{"formula": "monoclinic AgCl₄CoCs₂I₂", "sg": "#12", "xc": "r²SCAN", "mixing energy relative to Cs₂AgCoCl₆ and Cs₂AgCoI₆ in the P3̄m1 structure [meV atom⁻¹]": 1.982}